formula & case & method & Mo-O distance in the transition state (breaking bond) [Å] & magnitude of the transition state's imaginary frequency (rigid slab) [cm-1] & net Bader charge on the adsorbate in the transition state [e] & zero-point correction to the forward barrier [eV] \\
\hline
reaction MoO2(CH3C(O)CHC(CH2)O)(acac)* → MoO2(acac)* + CH3C(O)CHC(CH2)O* on Mo(111) & acac: acetylacetonate & rev-vdW-DF2 & 3.24 & 123 & -4.28 & -0.06 \\